{"compound": "Zr2AlC", "space_group": "P6_3/mmc, #194", "system": "in the Ta2AlC lattice", "method": "BEEF-vdW", "density of states N(E) averaged over approximately E_F ± 0.2 eV [states/eV per atom]": 0.622}
{"compound": "Mo3Ni", "space_group": "Cmmm, #65", "method": "r2SCAN meta-GGA", "density of states N(E) averaged over approximately E_F ± 0.2 eV [states/eV per atom]": 0.781, "average v_F [10⁵ m/s]": 4.689, "intraband plasma frequency ω_p (isotropic average) [eV]": 6.705, "orientationally averaged ρλ figure of merit [10⁻¹⁶ Ω m²]": 6.774}
{"compound": "Sn5C", "space_group": "P3m1", "method": "DFT (PBEsol)", "density of states N(E) averaged over approximately E_F ± 0.2 eV [states/eV per atom]": 0.302}
{"compound": "omega-phase titanium", "system": "+1.2% [1-100] uniaxial strain", "method": "rSCAN", "remark": "doubtful: the average over energy may be far from the value at the Fermi level itself, and can even change the other way", "density of states N(E) averaged over approximately E_F ± 0.2 eV [states/eV per atom]": 0.837}
{"compound": "CrB-type vanadium monoboride", "system": "+2.4% biaxial strain parallel to (100)", "method": "HSE06 hybrid DFT", "density of states N(E) averaged over approximately E_F ± 0.2 eV [states/eV per atom]": 0.226, "average v_F [10⁵ m/s]": 4.937, "total energy per atom referenced to zero strain [meV atom⁻¹]": 21.15, "average in-plane stress (tensile positive) [GPa]": 15.47}
{"compound": "La3CoSn", "space_group": "Pm-3m, #221", "system": "-1.6% biaxial strain parallel to (111)", "method": "OFR2", "density of states N(E) averaged over approximately E_F ± 0.2 eV [states/eV per atom]": 0.711, "total energy per atom referenced to zero strain [meV atom⁻¹]": 5.879, "average in-plane stress (tensile positive) [GPa]": -1.955}
{"compound": "SnFe3Ge2", "space_group": "P6/mmm, #191", "system": "-1% [11-20] uniaxial strain", "method": "r2SCAN meta-GGA", "density of states N(E) averaged over approximately E_F ± 0.2 eV [states/eV per atom]": 0.536, "spin polarization near the Fermi level [%]": -2.82, "highest spin moment of any atom [μ_B]": 2.393, "total energy per atom referenced to zero strain [meV atom⁻¹]": 0.917, "uniaxial tensile stress (negative in compression) [GPa]": -2.059}
{"compound": "SrMn2Sn2", "space_group": "I4/mmm, #139", "method": "HSE06 hybrid DFT", "density of states N(E) averaged over approximately E_F ± 0.2 eV [states/eV per atom]": 0.165, "highest spin moment of any atom [μ_B]": 4.490}
{"compound": "PdTe2", "space_group": "P-3m1", "method": "HSE06+D3(BJ)", "density of states N(E) averaged over approximately E_F ± 0.2 eV [states/eV per atom]": 0.406, "average v_F [10⁵ m/s]": 7.538}
{"compound": "ZrNbTa2Ge2", "space_group": "P4mm, #99", "method": "LDA (VWN)", "density of states N(E) averaged over approximately E_F ± 0.2 eV [states/eV per atom]": 0.450}
{"compound": "Mo3W2Al", "space_group": "P4/mmm, #123", "method": "WC", "density of states N(E) averaged over approximately E_F ± 0.2 eV [states/eV per atom]": 0.947}
{"compound": "V4SnC2Se", "space_group": "P-6m2, #187", "method": "DFT (PBEsol)", "density of states N(E) averaged over approximately E_F ± 0.2 eV [states/eV per atom]": 0.728, "polycrystalline shear modulus in the Voigt-Reuss-Hill approximation [GPa]": 95.02, "Young's modulus E in the Hill approximation [GPa]": 241.7, "C11 [GPa]": 289.4, "C12 [GPa]": 87.84, "C13 [GPa]": 135.9}
{"compound": "ordered PdNiGe0.5Si0.5", "space_group": "P4mm, #99", "method": "r2SCAN meta-GGA", "density of states N(E) averaged over approximately E_F ± 0.2 eV [states/eV per atom]": 0.149}
{"compound": "Sr2IrCu", "space_group": "R3m, #160", "method": "HSE06 hybrid DFT", "density of states N(E) averaged over approximately E_F ± 0.2 eV [states/eV per atom]": 0.528, "average v_F [10⁵ m/s]": 2.501}
{"compound": "Y3Au2Ga", "space_group": "P4/mmm, #123", "method": "r2SCAN meta-GGA", "density of states N(E) averaged over approximately E_F ± 0.2 eV [states/eV per atom]": 0.523}
{"compound": "ordered Ba2Sb0.5As0.5", "space_group": "P4/mmm, #123", "method": "DFT-LDA", "density of states N(E) averaged over approximately E_F ± 0.2 eV [states/eV per atom]": 0.821}
{"compound": "CaHfSb2", "space_group": "R3m, #160", "method": "MS0", "density of states N(E) averaged over approximately E_F ± 0.2 eV [states/eV per atom]": 0.262, "average v_F [10⁵ m/s]": 6.149}
{"compound": "InSn", "space_group": "I41/amd", "method": "HSEsol", "density of states N(E) averaged over approximately E_F ± 0.2 eV [states/eV per atom]": 0.456, "average v_F [10⁵ m/s]": 11.62}
{"compound": "ScTiCu4In2", "space_group": "P4/mmm", "method": "r2SCAN meta-GGA", "density of states N(E) averaged over approximately E_F ± 0.2 eV [states/eV per atom]": 0.296}
{"compound": "TaNb3SbN3", "space_group": "Cm", "method": "DFT (PBEsol)", "density of states N(E) averaged over approximately E_F ± 0.2 eV [states/eV per atom]": 0.275, "polycrystalline shear modulus in the Voigt-Reuss-Hill approximation [GPa]": 89.58, "Young's modulus E in the Hill approximation [GPa]": 226.0, "VRH Poisson's ratio": 0.262, "longitudinal sound velocity v_l (polycrystalline) [km s⁻¹]": 5.498, "polycrystalline transverse sound velocity [km s⁻¹]": 3.124}
{"compound": "Ta3In", "space_group": "P4/mmm, #123", "system": "+2.4% biaxial strain parallel to (100)", "method": "WC", "density of states N(E) averaged over approximately E_F ± 0.2 eV [states/eV per atom]": 0.575, "average v_F [10⁵ m/s]": 3.521, "total energy per atom referenced to zero strain [meV atom⁻¹]": 13.82, "average in-plane stress (tensile positive) [GPa]": 4.859}
{"compound": "MgLaIr2Ge2", "space_group": "P-3m1, #164", "method": "SCAN", "density of states N(E) averaged over approximately E_F ± 0.2 eV [states/eV per atom]": 0.484}
{"compound": "NbVMo2", "space_group": "F-43m, #216", "method": "r2SCAN meta-GGA", "density of states N(E) averaged over approximately E_F ± 0.2 eV [states/eV per atom]": 0.731, "average v_F [10⁵ m/s]": 6.246, "intraband plasma frequency ω_p (isotropic average) [eV]": 7.542, "orientationally averaged ρλ figure of merit [10⁻¹⁶ Ω m²]": 6.635}
{"compound": "Fe5Sn", "space_group": "Cmmm, #65", "method": "r2SCAN meta-GGA", "density of states N(E) averaged over approximately E_F ± 0.2 eV [states/eV per atom]": 0.570, "spin polarization near the Fermi level [%]": -41.69, "highest spin moment of any atom [μ_B]": 2.881}
{"compound": "Rh3Ag2Sb", "space_group": "P-3m1, #164", "method": "r²SCAN-L", "density of states N(E) averaged over approximately E_F ± 0.2 eV [states/eV per atom]": 0.864}
{"compound": "Pd5Cu", "space_group": "P-62m, #189", "method": "r2SCAN meta-GGA", "remark": "doubtful", "density of states N(E) averaged over approximately E_F ± 0.2 eV [states/eV per atom]": 1.798}
{"compound": "HfZrIn", "space_group": "P4/nmm", "system": "-3.6% biaxial strain in the (110) plane, other dimensions held", "method": "DFT (PBEsol)", "density of states N(E) averaged over approximately E_F ± 0.2 eV [states/eV per atom]": 0.866, "total energy per atom referenced to zero strain [meV atom⁻¹]": 53.39, "average in-plane stress (tensile positive) [GPa]": -11.73}
{"compound": "ordered Y2In0.5Al0.5", "space_group": "P-6m2, #187", "system": "in the Sc4InAl lattice", "method": "HSE06 hybrid DFT", "density of states N(E) averaged over approximately E_F ± 0.2 eV [states/eV per atom]": 0.958}
{"compound": "BaRhAu2", "space_group": "R-3m", "method": "DFT-LDA", "density of states N(E) averaged over approximately E_F ± 0.2 eV [states/eV per atom]": 0.630, "average v_F [10⁵ m/s]": 4.529}
{"compound": "RhPdZnGe", "space_group": "P4mm, #99", "method": "r2SCAN meta-GGA", "density of states N(E) averaged over approximately E_F ± 0.2 eV [states/eV per atom]": 0.483, "average v_F [10⁵ m/s]": 4.097, "intraband plasma frequency ω_p (isotropic average) [eV]": 4.587, "bare in-plane plasma frequency ω_p,ab [eV]": 5.037, "intraband plasma energy for polarisation parallel to the c axis [eV]": 3.515, "orientationally averaged ρλ figure of merit [10⁻¹⁶ Ω m²]": 12.61}
{"compound": "W5Ta4", "space_group": "C2/m, #12", "system": "in the W5Mo4 lattice", "method": "DFT (PBEsol)", "density of states N(E) averaged over approximately E_F ± 0.2 eV [states/eV per atom]": 0.500}
{"compound": "Mg2Co3In", "space_group": "Cmmm", "system": "on the lattice of Mg2Rh3In", "method": "BEEF-vdW", "density of states N(E) averaged over approximately E_F ± 0.2 eV [states/eV per atom]": 1.772, "spin polarization near the Fermi level [%]": -68.49, "highest spin moment of any atom [μ_B]": 1.128}